Computed values

Calculations on a wurtzite-phase Ga0.67Sc0.33N (0001) layer between two grounded Al-terminated RhAl (001) contacts (8 cation planes thick, ordered alloy with zigzag chains of the rarer cation, CsCl-type RhAl strained to fit the film, abrupt single-domain model) with r2SCAN+rVV10 (remark: not checked against measurements) yield a polarisation perpendicular to the film for its central atomic structure at E = 0, relative to the h-BN-like layered phase of 120.2 μC/cm², an electric flux density D at mid-thickness of the film of 124.0 μC/cm², an out-of-plane strain at the film center relative to bulk with the same in-plane lattice parameters of 0.5 % and a mean bulk cation–anion polar displacement along the out-of-plane direction of 0.58 Å.

With r2SCAN+rVV10, we obtain for a ferroelectric Pca2_1 ZrO2(001) film sandwiched between Mo(110) electrodes under short-circuit conditions (8 cation planes thick, bcc Mo strained to fit the film, abrupt single-domain model, polarization counted from cubic fluorite, with 1/2 N added for each outermost cation at its top interface, polarized away from the top interface) (remark: not checked against measurements) an out-of-plane zero-field polarization of the structure at the film center, relative to cubic fluorite of 52.4 μC/cm², an electric flux density D at mid-thickness of the film of 52.2 μC/cm², an out-of-plane strain at the film center relative to bulk with the same in-plane lattice parameters of 0.0 % and a mean bulk cation–anion polar displacement along the out-of-plane direction of 0.29 Å.

Calculations on WZ Al0.86Sc0.14N(0001) between Mo-terminated MoN(0001) plates with no voltage across them (8 cation planes thick, ordered alloy with zigzag chains of the rarer cation, NiAs-type MoN strained to fit the film, abrupt single-domain model) with r2SCAN+rVV10 (remark: not checked against measurements) yield a polarisation perpendicular to the film for its central atomic structure at E = 0, relative to the h-BN-like layered phase of 125.4 μC/cm², an electric flux density D at mid-thickness of the film of 126.9 μC/cm², an out-of-plane strain at the film center relative to bulk with the same in-plane lattice parameters of 0.2 % and a mean bulk cation–anion polar displacement along the out-of-plane direction of 0.56 Å.

With r2SCAN+rVV10, we obtain for a shorted capacitor of wurtzite Al0.67Sc0.33N (0001) on Mo(110) and under Ti-ended TiN(111) (8 cation planes thick, ordered alloy with zigzag chains of the rarer cation, bcc Mo and rock-salt TiN strained to fit the film, abrupt single-domain model, polarized away from the top interface) (remark: not checked against measurements; the top electrode is strained by up to 5.6%) a polarisation perpendicular to the film for its central atomic structure at E = 0, relative to the h-BN-like layered phase of 111.0 μC/cm², an electric flux density D at mid-thickness of the film of 113.2 μC/cm² and an out-of-plane strain at the film center relative to bulk with the same in-plane lattice parameters of 0.6 %.

Calculations on a metal-ferroelectric-metal stack of (111)-oriented Pca2_1 Hf0.5Zr0.5O2 and Pt(111) electrodes at zero bias (6 cation planes thick, ordered alloy, fcc Pt strained to fit the film, abrupt single-domain model, polarization counted from cubic fluorite, with Si in place of all the outermost cations at its top interface, polarized toward the top interface) with r2SCAN+rVV10 (remark: not checked against measurements; an electrode reconstructed) yield an out-of-plane zero-field polarization of the structure at the film center, relative to cubic fluorite of 27.6 μC/cm² and an out-of-plane strain at the film center relative to bulk with the same in-plane lattice parameters of 0.1 %.

Calculations on a ferroelectric Pca2_1 Hf0.5Zr0.5O2(001) film sandwiched between Mo(110) electrodes under short-circuit conditions (8 cation planes thick, ordered alloy, bcc Mo strained to fit the film, abrupt single-domain model, polarization counted from cubic fluorite, with Ti in place of the metal of the electrode's first plane at its top interface, polarized toward the top interface) with r2SCAN+rVV10 (remark: not checked against measurements; a band edge is near the Fermi level in r2SCAN+rVV10, so carriers may spill into the film) yield an out-of-plane zero-field polarization of the structure at the film center, relative to cubic fluorite of 42.7 μC/cm² and an electric flux density D at mid-thickness of the film of 39.7 μC/cm².

With r2SCAN+rVV10, we obtain for a VN(001)/P4mm-PbZr0.5Ti0.5O3(001)/VN(001) capacitor under short-circuit boundary conditions (17 cation planes thick, ending in PbO, ordered alloy, rock-salt VN strained to fit the film, abrupt single-domain model) (remark: not checked against measurements; carriers spilled into the film in r2SCAN+rVV10, so barriers and fields reflect a pinned band edge, not the interface) an out-of-plane polarisation P⊥ (film-centre structure, zero field) of 88.9 μC/cm² and an electric flux density D at mid-thickness of the film of 90.1 μC/cm².

Calculations on a short-circuited TiN(111)/Hf0.5Zr0.5O2(001)/TiN(111) capacitor with a polar Pca2_1 film and Ti-terminated electrodes (8 cation planes thick, ordered alloy, rock-salt TiN strained to fit the film, abrupt single-domain model, polarization counted from cubic fluorite, with Hf in place of all the outermost cations at its top interface, polarized away from the top interface) with r2SCAN+rVV10 (remark: not checked against measurements; the film became distorted at an interface) yield an out-of-plane zero-field polarization of the structure at the film center, relative to cubic fluorite of 50.9 μC/cm², an electric flux density D at mid-thickness of the film of 49.7 μC/cm², an out-of-plane strain at the film center relative to bulk with the same in-plane lattice parameters of 0.2 % and a mean bulk cation–anion polar displacement along the out-of-plane direction of 0.29 Å.

Calculations on a ferroelectric Pca2_1 Hf0.5Zr0.5O2(001) film sandwiched between W(110) electrodes under short-circuit conditions (8 cation planes thick, ordered alloy, bcc W strained to fit the film, abrupt single-domain model, polarization counted from cubic fluorite, with Sc in place of all the outermost cations and 1/2 O removed for each outermost cation at its top interface, polarized toward the top interface) with r2SCAN+rVV10 (remark: not checked against measurements; the film became distorted at an interface) yield an out-of-plane zero-field polarization of the structure at the film center, relative to cubic fluorite of 47.8 μC/cm², an electric flux density D at mid-thickness of the film of 46.2 μC/cm², an out-of-plane strain at the film center relative to bulk with the same in-plane lattice parameters of 0.1 % and a mean bulk cation–anion polar displacement along the out-of-plane direction of 0.29 Å.